Computed values

compound & case & theory & remark & result \\
\hline
InGaZnO$_4$ (amorphous, quench rate = 3 K/ps) & Ga atom (neighbours O at 1.83, 1.87, 1.88 and 1.91 Å; nearest metal Zn at 2.98 Å; 4.57 Å from the defect) at an O vacancy (charge +1; the missing O was bonded to 2 Ga and 2 Zn; nearest metals Ga at 1.8 Å, Zn at 2.0 Å, Zn at 2.3 Å, Ga at 2.4 Å and Ga at 3.6 Å) & HSE06 on r²SCAN geometries & a learned potential made the glass; this form is never the stable one in HSE06 & site-projected s spin magnetisation (PAW sphere) 0.003 electrons; p-electron spin moment of the atom within its PAW sphere 0.003 electrons; d component of the site-projected spin magnetisation (PAW sphere) 0.001 electrons \\
amorphous In-Ga-Zn oxide (In:Ga:Zn = 1:3:2) & O atom (neighbours Ga at 1.82 Å (which has 3 O), Zn at 2.01 Å (5 O), In at 2.18 Å (6 O), Zn at 2.47 Å (5 O); 2.62 Å from the defect) at an O vacancy holding two H (charge +1; as one H on metal and a hydroxyl; the missing O was bonded to 2 Ga and 2 Zn; nearest metals Zn at 1.7 Å, Ga at 1.9 Å, Ga at 2.3 Å, Zn at 2.5 Å and Ga at 3.4 Å) & DFT-r2SCAN & a learned potential made the glass; it may ionize in a larger cell; this form is never the stable one in HSE06 & site-projected s spin magnetisation (PAW sphere) 0.007 electrons; p-electron spin moment of the atom within its PAW sphere 0.045 electrons \\
amorphous mixed oxide of indium, gallium and zinc in the atomic proportions 3:1:1 & In atom (neighbours O at 2.03, 2.03, 2.07 and 2.29 Å; nearest metal Ga at 3.23 Å; 2.6 Å from the defect) at an O vacancy (charge +1; the missing O was bonded to 2 In and 1 Ga; nearest metals Ga at 1.9 Å, In at 2.2 Å, In at 2.6 Å, In at 3.5 Å and In at 3.7 Å) & HSE06 on r²SCAN geometries & a learned potential made the glass; it may ionize in a larger cell; this form is never the stable one in HSE06 & site-projected s spin magnetisation (PAW sphere) 0.008 electrons; p-electron spin moment of the atom within its PAW sphere 0.001 electrons; d component of the site-projected spin magnetisation (PAW sphere) 0.000 electrons \\
amorphous ternary oxide containing indium and gallium in a mole ratio of 1 to 5 & Ga atom (neighbours O at 1.84, 1.88, 1.99, 1.99 and 2.05 Å; nearest metal Ga at 2.78 Å; 4.8 Å from the defect) at an O vacancy (charge +1; the missing O was bonded to 3 Ga; nearest metals Ga at 1.8 Å, Ga at 1.8 Å, Ga at 2.0 Å, Ga at 3.3 Å and Ga at 3.5 Å) & DFT-r2SCAN & a learned potential made the glass; this form is never the stable one in HSE06 & site-projected s spin magnetisation (PAW sphere) 0.002 electrons; p-electron spin moment of the atom within its PAW sphere 0.003 electrons; d component of the site-projected spin magnetisation (PAW sphere) 0.002 electrons \\
amorphous Ga-Zn oxide (Ga:Zn = 1:5) & O atom (neighbours Zn at 1.83 Å (which has 3 O), Zn at 2.00 Å (4 O), Zn at 2.01 Å (4 O), Zn at 2.18 Å (4 O); 2.49 Å from the defect) at an O vacancy (charge +1; the missing O was bonded to 4 Zn; nearest metals Zn at 2.0 Å, Zn at 2.0 Å, Zn at 2.1 Å, Zn at 2.2 Å and Zn at 2.8 Å) & DFT-r2SCAN & a learned potential made the glass; it may ionize in a larger cell; this form is never the stable one in HSE06 & site-projected s spin magnetisation (PAW sphere) 0.005 electrons; p-electron spin moment of the atom within its PAW sphere 0.026 electrons \\
amorphous Ga-Zn oxide (Ga:Zn = 2:1) & Ga atom (neighbours O at 1.78, 1.87 and 1.89 Å; nearest metal Ga at 2.77 Å; 1.82 Å from the defect) with the most spin in its sphere at an O vacancy (charge +1; the missing O was bonded to 2 Ga and 2 Zn; nearest metals Ga at 1.8 Å, Ga at 2.0 Å, Zn at 2.5 Å, Zn at 2.5 Å and Zn at 2.8 Å) & HSE06 on r²SCAN geometries & a learned potential made the glass; this form is never the stable one in HSE06 & site-projected s spin magnetisation (PAW sphere) 0.060 electrons; p-electron spin moment of the atom within its PAW sphere 0.069 electrons; d component of the site-projected spin magnetisation (PAW sphere) 0.016 electrons \\
amorphous Ga-Zn oxide (Ga:Zn = 1:1) & Ga atom (neighbours O at 1.85, 1.85, 1.86 and 1.88 Å; nearest metal Zn at 3.01 Å; 3.12 Å from the defect) at interstitial H (charge 0; as H on metal; nearest metals Zn at 1.7 Å, Zn at 1.9 Å, Ga at 3.1 Å, Zn at 3.4 Å and Ga at 3.6 Å) & LAK on r²SCAN geometries & a learned potential made the glass; the structure isn't a minimum in HSE06; this form is never the stable one in HSE06 & site-projected s spin magnetisation (PAW sphere) -0.003 electrons; p-electron spin moment of the atom within its PAW sphere -0.004 electrons; d component of the site-projected spin magnetisation (PAW sphere) 0.001 electrons \\
amorphous mixed oxide of indium, gallium and zinc in the atomic proportions 1:4:1 & In atom (neighbours O at 2.11, 2.11, 2.13, 2.21 and 2.28 Å; nearest metal Ga at 3.08 Å; 5.36 Å from the defect) at an O vacancy (charge +1; the missing O was bonded to 3 Ga; nearest metals Ga at 1.8 Å, Ga at 2.4 Å, Ga at 2.8 Å, Ga at 2.9 Å and Ga at 3.1 Å) & LAK on r²SCAN geometries & a learned potential made the glass; this form is never the stable one in HSE06 & site-projected s spin magnetisation (PAW sphere) 0.001 electrons; p-electron spin moment of the atom within its PAW sphere 0.001 electrons; d component of the site-projected spin magnetisation (PAW sphere) 0.001 electrons \\
Ga$_2$O$_3$ in the amorphous phase & Ga atom (neighbours O at 1.80, 1.82, 1.84 and 1.85 Å; nearest metal Ga at 2.83 Å; 2.65 Å from the defect) at interstitial H (charge 0; as H on metal; nearest metals Ga at 1.8 Å, Ga at 2.2 Å, Ga at 2.6 Å, Ga at 2.8 Å and Ga at 3.4 Å) & DFT-r2SCAN & a learned potential made the glass; this form is never the stable one in HSE06 & site-projected s spin magnetisation (PAW sphere) -0.001 electrons; p-electron spin moment of the atom within its PAW sphere -0.002 electrons; d component of the site-projected spin magnetisation (PAW sphere) 0.000 electrons \\
amorphous In-Ga-Zn oxide (In:Ga:Zn = 5:1:6) & O atom (neighbours Zn at 1.95 Å (which has 4 O), Zn at 1.95 Å (4 O), Zn at 2.02 Å (4 O), In at 2.26 Å (6 O); 2.46 Å from the defect) at an O vacancy holding two H (charge +1; as two H on metals; the missing O was bonded to 2 In and 1 Ga; nearest metals Ga at 1.7 Å, In at 2.1 Å, Zn at 3.1 Å, In at 3.3 Å and Zn at 3.3 Å) & HSE06 on r²SCAN geometries & a learned potential made the glass; the structure isn't a minimum in HSE06; this form is never the stable one in HSE06 & site-projected s spin magnetisation (PAW sphere) 0.006 electrons; p-electron spin moment of the atom within its PAW sphere 0.094 electrons \\
amorphous mixed oxide of indium, gallium and zinc in the atomic proportions 4:1:1 & O atom (neighbours Zn at 2.05 Å (which has 4 O), Zn at 2.08 Å (4 O), In at 2.17 Å (3 O), In at 2.22 Å (6 O); 3.12 Å from the defect) at an O vacancy (charge +1; the missing O was bonded to 2 In and 1 Ga; nearest metals In at 1.5 Å, Ga at 2.6 Å, In at 2.7 Å, Zn at 3.2 Å and In at 4.7 Å) & HSE06 on r²SCAN geometries & a learned potential made the glass; this form is never the stable one in HSE06 & site-projected s spin magnetisation (PAW sphere) 0.006 electrons; p-electron spin moment of the atom within its PAW sphere 0.058 electrons \\
amorphous mixed oxide of indium, gallium and zinc in the atomic proportions 3:1:2 & O atom (neighbours Ga at 1.82 Å (which has 4 O), Ga at 1.90 Å (5 O), In at 2.40 Å (6 O), In at 2.45 Å (4 O); 2.19 Å from the defect) at an O vacancy (charge +1; the missing O was bonded to 2 In, 1 Ga and 1 Zn; nearest metals In at 1.7 Å, In at 1.9 Å, Ga at 2.2 Å, Zn at 3.0 Å and Ga at 3.4 Å) & LAK on r²SCAN geometries & a learned potential made the glass; it may ionize in a larger cell; this form is never the stable one in HSE06 & site-projected s spin magnetisation (PAW sphere) 0.008 electrons; p-electron spin moment of the atom within its PAW sphere 0.072 electrons \\
amorphous mixed oxide of indium, gallium and zinc in the atomic proportions 1:1:2 & In atom (neighbours O at 2.13, 2.17, 2.20, 2.33, 2.39, 2.46 and 2.57 Å; nearest metal Ga at 3.19 Å; 4.17 Å from the defect) at an O vacancy (charge +1; the missing O was bonded to 1 In, 1 Ga and 1 Zn; nearest metals Ga at 1.6 Å, In at 2.0 Å, Zn at 2.4 Å, Zn at 3.2 Å and Zn at 3.3 Å) & HSE06 on r²SCAN geometries & a learned potential made the glass; this form is never the stable one in HSE06 & site-projected s spin magnetisation (PAW sphere) 0.003 electrons; p-electron spin moment of the atom within its PAW sphere 0.000 electrons; d component of the site-projected spin magnetisation (PAW sphere) 0.000 electrons \\
amorphous mixed oxide of indium, gallium and zinc in the atomic proportions 4:2:3 & In atom (neighbours O at 2.08, 2.15, 2.16, 2.22 and 2.25 Å; nearest metal In at 3.00 Å; 2.14 Å from the defect) at an O vacancy (charge +1; the missing O was bonded to 3 In; nearest metals In at 2.1 Å, In at 2.1 Å, In at 2.5 Å, Zn at 2.9 Å and In at 3.3 Å) & DFT-r2SCAN & a learned potential made the glass; it may ionize in a larger cell; this form is never the stable one in HSE06 & site-projected s spin magnetisation (PAW sphere) 0.034 electrons; p-electron spin moment of the atom within its PAW sphere 0.031 electrons; d component of the site-projected spin magnetisation (PAW sphere) 0.009 electrons \\
amorphous mixed oxide of indium, gallium and zinc in the atomic proportions 3:2:1 & O atom (neighbours Ga at 1.84 Å (which has 4 O), In at 2.15 Å (6 O), In at 2.22 Å (4 O); 5.13 Å from the defect) at an O vacancy (charge +1; the missing O was bonded to 1 In, 1 Ga and 1 Zn; nearest metals Zn at 2.1 Å, In at 2.4 Å, Ga at 2.4 Å, Ga at 2.6 Å and Zn at 3.2 Å) & HSE06 on r²SCAN geometries & a learned potential made the glass; this form is never the stable one in HSE06 & site-projected s spin magnetisation (PAW sphere) 0.005 electrons; p-electron spin moment of the atom within its PAW sphere 0.075 electrons \\